DFT results

CdMgS2 (space group P3m1, no. 156), under uniaxial strain of -1% in the [1-100] direction by HSE06@PBE -> calculated lowest direct band-gap energy E_dir 2.807 eV
Al2InScN4 (space group Pm, no. 6) by SCAN -> calculated lowest direct band-gap energy E_dir 2.658 eV
Sc2BeP2Te (space group P-6m2, no. 187) by GW (G0W0@PBE) -> calculated lowest direct band-gap energy E_dir 2.397 eV
ZnCdGe2O4 (space group Cm, no. 8) by HSE06@PBE -> calculated lowest direct band-gap energy E_dir 2.794 eV
KLaHf2O6 (space group I-42m) by GGA-PBEsol -> calculated lowest direct band-gap energy E_dir 4.087 eV
BaSrHf2O6 (space group Pmm2) by PBE0@PBE -> calculated lowest direct band-gap energy E_dir 6.173 eV
TiOF2 (space group P4/mmm), at 6 GPa by HSE -> calculated lowest direct band-gap energy E_dir 3.906 eV
SnSiO4 (space group Cmmm, no. 65), in the TiSiO4 lattice by WC -> calculated lowest direct band-gap energy E_dir 2.719 eV
ZrO2 (space group P42/nmc), +3% shear strain between [001] and [100] by r²SCAN -> calculated lowest direct band-gap energy E_dir 4.661 eV [measured: ZrO2 (tetragonal, P42/nmc): smallest direct gap 5.87 eV (film, nanostructure, 5 nm layers in Al2O3 nanolaminate, Al2O3 absorption subtracted, optical transmission and reflection)]
AuScC (space group P6_3mc, no. 186) by GGA-PBE -> calculated lowest direct band-gap energy E_dir 0.327 eV
SrPbZr2O6 (space group Pmm2), +1.5% uniaxial strain along [010] by HSE06@PBE -> calculated lowest direct band-gap energy E_dir 4.903 eV
cubic HfO2 (space group Fm-3m, no. 225) by GW (G0W0@LDA) -> calculated lowest direct band-gap energy E_dir 5.639 eV [measured: HfO2 (phase not stated): smallest direct gap 5.9 eV]